{"compound": "TaMo2", "space_group": "P-3m1", "method": "DFT (r2SCAN)", "unscreened plasma energy of free electrons [eV]": 7.30, "least unscreened plasma energy over polarisations [eV]": 7.01, "lowest plasmon [eV]": 11.39, "plasmonic quality −ε1/ε2 at 633 nm": 0.08, "sunlight absorbed by an opaque piece [%]": 34, "daylight through a 10 nm film [%]": 18}